First-principles data

## non-crystalline SiO2 with 4.1 surface OH groups per square nanometer, reaction O-[C3H9Si]* + Ru(acac)3 → O-Ru(acac)2* + [C3H9Si]acac (Ru(acac)3 = tris(acetylacetonato)ruthenium) at a full inhibitor layer of (dimethylamino)trimethylsilane (bound by SiMe3(NMe2) + H* → SiC3H9* + C2H7N; 2.8 per nm²), 1.45 nm² cell, gas at 10 Pa
transition-state theory on HSE06-D3(BJ)//r²SCAN+rVV10 results
remark: not checked against measurements; crowded by its periodic images; from a constrained structure, not a true saddle; one patch of a glass that a learned potential made; the slab has a lower form; with estimated vibrations
log10(k/s⁻¹) from the adsorbed state at 250 °C: -33.3